DFT results

## Bi2 Ni1 Sm5 [Pbam, orthorhombic]
r2SCAN results
compression modulus: 56 GPa